According to GGA-PBE, a 2D form of copper indium selenide (CuInSe2) (cell parameters taken from CuInTe2) has a CBM depth below vacuum of 4.7 eV.

According to optB86b-vdW, a 2D form of GaIn5Te6 has a CBM depth below vacuum of 4.2 eV.